Compound & Symmetry & Theory & Remark & net magnetization [Bohr magnetons per atom] \\
\hline
TaRbO2Cl2 & #123 & r2SCAN+rVV10 & - & 0.00 \\
SnNaP & #186 & r2SCAN+rVV10 & - & 0.00 \\
NaMnCl3 & R-3 & r2SCAN+U+rVV10 & the magnetic order is undecided & 0.00 \\
MAX-phase Ti2GeC & - & GGA-PBEsol & - & 0.00 \\